DFT results

crystal; space group; theory; result
triclinic Ni₄Pt₅; P1; DFT-r2SCAN; "elastic modulus c45 -22.1 GPa; elastic modulus c46 12.7 GPa; elastic modulus c56 1.1 GPa"
monoclinic Sc₂₀Si₁₂C; P2/m; DFT-r2SCAN; "elastic modulus c11 151 GPa; elastic modulus c12 37.3 GPa; elastic modulus c13 36.8 GPa; elastic modulus c22 224 GPa; elastic modulus c23 53.7 GPa; elastic modulus c33 225 GPa"
orthorhombic Ti₂GaSi₃; Amm2; DFT-r2SCAN; "elastic modulus c11 295 GPa; elastic modulus c12 112 GPa; elastic modulus c13 51.9 GPa; elastic modulus c22 257 GPa; elastic modulus c23 63.6 GPa; elastic modulus c33 218 GPa"
orthorhombic ordered Cd₀.₅Zn₀.₅S; Pmn2₁; DFT-r2SCAN; "elastic modulus c44 21.6 GPa; elastic modulus c55 20.4 GPa; elastic modulus c66 23.3 GPa"
MgHgSi2As4; I-4; DFT-r2SCAN; elastic modulus c16 -1.8 GPa
cubic Sr₂AuBi; Fm-3m; r²SCAN+rVV10; "elastic modulus c11 85.9 GPa; elastic modulus c12 18.2 GPa; elastic modulus c44 18.4 GPa"
orthorhombic ZrTi₅Ru₆; Immm; DFT-r2SCAN; "elastic modulus c44 87.4 GPa; elastic modulus c55 156 GPa; elastic modulus c66 87.5 GPa"
cubic LaMn₃Sc₄O₁₂; Im-3; r²SCAN+U; "elastic modulus c11 316 GPa; elastic modulus c12 125 GPa; elastic modulus c44 96.2 GPa"